DFT results

Compound & Case & Theory & Remark & E(adsorbate/surface) − E(surface) − ½E(B₂H₆) [eV] \\
\hline
adsorbed BH₃ on alpha-cristobalite SiO₂(101), 4.9 single SiOH/nm² & associative (non-dissociative) adsorption at 0.61 nm⁻² & ωB97M-V//r²SCAN+rVV10 & the same calculation in r2SCAN+rVV10 missed its lab check & 0.12 \\